First-principles data

Σ25 (430)[001] symmetric tilt grain boundary in diamond-cubic Si by r2SCAN (remark: may depend on the cell's size) => shortest Si-Si distance 2.29 Å